## (101) Fe<sub>5</sub>Ir surface (P4/mmm), 10.7 Å thin film
r2SCAN+rVV10 results
surface energy per unit area: 3.0 J m-2

## Ag<sub>2</sub>CaSr<sub>2</sub> (P4/mbm), neutral antisite Ag on the Ca sublattice, 30-atom cell, μ<sub>i</sub> = μ<sub>i</sub>(pure element)
DFT (PBEsol) results
E<sub>form</sub>: 0.3 eV

## AlFe<sub>2</sub>Hf (Immm)
MACE-MPA-0 (machine-learned potential) results
polycrystalline longitudinal sound velocity: 5.521 km s⁻¹
S-wave velocity of the polycrystalline material: 3.200 km s⁻¹
θ<sub>D</sub>^el: 442.3 K

## AuZnGe (F-43m), Ni substituting for Zn, 1 in 8
r2SCAN meta-GGA results
N(E) within ~0.4 eV of E<sub>F</sub>: 0.340 states/eV per atom

## AlZn (P4/mmm)
r2SCAN meta-GGA results
N(E) within ~0.4 eV of E<sub>F</sub>: 0.307 states/eV per atom

## CdCl<sub>6</sub>CrTl (P312), neutral Cl interstitial, 27-atom cell, μ<sub>i</sub> = μ<sub>i</sub>(pure element)
DFT (PBEsol) results
remark: doubtful: the cell, or its vacuum, may be too small for this result
E<sub>form</sub>: 0.5 eV

## (100) Au<sub>4</sub>Ni surface (I4/m), 9.5 Å thin film
r2SCAN meta-GGA results
surface energy per unit area: 1.3 J m-2

## niobium metal
rVV10 results
N(E) within ~0.4 eV of E<sub>F</sub>: 1.457 states/eV per atom

## (110) Cu<sub>3</sub>PdPt<sub>2</sub> surface (P4/mmm), 7.7 Å thin film
HSE06 hybrid DFT results
remark: doubtful: it includes the strain energy of another functional's geometry
surface energy per unit area: 1.7 J m-2

## (010) Cd<sub>4</sub>HgS<sub>4</sub>Se surface (Cm), 6.2 Å thin film
SOGGA results
computed band gap E<sub>g</sub>: 1.5 eV

## Ag4CuIn (P4/mmm), neutral Cu vacancy, 24-atom cell, from the pure elements
DFT-LDA results
remark: doubtful: it includes the strain energy of another functional's geometry
E<sub>form</sub>: 0.7 eV

## Ru2PtCuAl2 (P4/mmm)
MS-PBEl results
N(E) within ~0.4 eV of E<sub>F</sub>: 0.806 states/eV per atom